DFT results

Q: What does DD-RSH-CAM give for a substitutional sodium impurity at the zirconium site (NaZr) in zirconium oxide (ZrO₂) (P4₂/nmc)?
A: The trap level E_t − E_v (3+/2+) is 1.68 eV, the trap depth E_c − E_t (3+/2+) is 4.99 eV, the trap level E_t − E_v (2+/−) is 1.95 eV, the trap depth E_c − E_t (2+/−) is 4.71 eV, the trap level E_t − E_v (−/3−) is 2.34 eV and the trap depth E_c − E_t (−/3−) is 4.33 eV.

Q: What does G₀W₀@r²SCAN + r²SCAN relaxation energies give for a substitutional tantalum impurity at the hafnium site (TaHf) in ordered Hf₀.₅Zr₀.₅O₂ (P2₁) (ordered phase of the alloy) (remark: spin-orbit coupling matters here, and is left out; less sure for a partly filled d or f shell; a charge may not be stable; the host's gap may be too narrow; not converged with the cell's size; not checked against measurements)?
A: The trap level E_t − E_v (2−/3−) is 5.13 eV.

Task: estimate the G₀W₀@r²SCAN + r²SCAN+rVV10 relaxation energies result for a substitutional silicon impurity at the arsenic site (SiAs) in alpha-arsenic(III) telluride (at the 4i position with 6 Te nearest neighbours at 2.87 Å on average) (remark: spin-orbit coupling matters here, and is left out; a charge may not be stable; not converged with the cell's size; not checked against measurements).
Answer: trap level E_t − E_v (+/0) 0.39 eV and trap level E_t − E_v (0/−) 0.42 eV

Q: What does r2SCAN give for a complex of an interstitial hydrogen atom and a substitutional carbon impurity at the oxygen site (Hᵢ–C_{O}) in monoclinic hafnium dioxide (P2₁/c) (global-minimum configuration found for each charge state) (remark: not checked against measurements)?
A: The trap level E_t − E_v (3+/+) is 1.73 eV, the pressure coefficient of the (+3/+1) charge transition level with respect to the valence band edge is -7 meV/GPa and the pressure coefficient of E_C − ε(+3/+1) is 12 meV/GPa.

Task: estimate the DD-r²SCAN result for Si on Ga's site next to a vacancy of N in wurtzite GaN (P63mc) (net spin 1 μB at charge +3 and 0 μB at charge +2, in a metastable form at charge +2) (remark: one charge is never the lowest (negative U); the pair isn't bound at some charges).
Answer: trap level E_t − E_v (3+/2+) 0.70 eV and trap depth E_c − E_t (3+/2+) 2.99 eV

Task: estimate the dielectric-dependent range-separated hybrid r²SCAN result for substitutional P on the S site in a freestanding pentagonal PdS₂ monolayer (remark: such values missed their lab check).
Answer: trap level E_t − E_v (+/0) 0.44 eV, trap depth E_c − E_t (+/0) 2.32 eV, (+1/0) transition level referenced to vacuum -6.09 eV, trap level E_t − E_v (0/−) 1.96 eV, trap depth E_c − E_t (0/−) 0.80 eV and (0/-1) transition level referenced to vacuum -4.57 eV

Q: What does HSE06 give for a complex of a silicon monovacancy and a substitutional boron impurity at the silicon site (VSi–BSi) in 4H-silicon carbide (both defect sites at hexagonal (h) Si positions, net magnetization 2 μB in charge state -1 and 3 μB in charge state -2, with charge state -1 in a metastable structure) (remark: may be a broken-symmetry spin state; the spin is unsure; the pair isn't bound at some charges)?
A: The trap level E_t − E_v (−/2−) is 1.76 eV and the trap depth E_c − E_t (−/2−) is 1.38 eV.

Task: estimate the r²SCAN+rVV10 + spin-orbit coupling result for single Se vacancy in a freestanding 1T-SnSe₂ monolayer (remark: depends on the cell's size; such values missed their lab check).
Answer: trap level E_t − E_v (0/2−) 1.62 eV, trap depth E_c − E_t (0/2−) -0.54 eV and (0/-2) transition level referenced to vacuum -4.68 eV

Q: What does G₀W₀@r²SCAN + r²SCAN relaxation energies give for Cd on Cu's site in Cu2O (Pn-3m) (remark: spin-orbit coupling matters here, and is left out; not converged with the cell's size; not checked against measurements)?
A: The trap level E_t − E_v (+/0) is 0.96 eV.

Task: estimate the DD-RSH-CAM + a hydrogenic model with r²SCAN's band mass result for interstitial Si in WO3 (P21/c) (remark: a lower state may be missing; this method missed its lab check).
Answer: trap level E_t − E_v (+/0) 3.88 eV and trap depth E_c − E_t (+/0) 0.01 eV

Task: estimate the G₀W₀@r²SCAN + r²SCAN relaxation energies result for Bi on Si's site in α-Si3N4 (P31c) (on the 6c site with 4 N neighbours at a mean 1.74 Å) (remark: spin-orbit coupling matters here, and is left out; an unsure finite-size correction; the host's gap may be too narrow; not converged with the cell's size; not checked against measurements).
Answer: trap level E_t − E_v (−/3−) 5.81 eV

Q: What does HSE06 give for Zr substituting for W in free-standing monolayer 2H-WSe₂ (remark: such values missed their lab check)?
A: The trap level E_t − E_v (−/2−) is 1.55 eV, the trap depth E_c − E_t (−/2−) is 0.52 eV and the (-1/-2) transition level referenced to vacuum is -3.92 eV.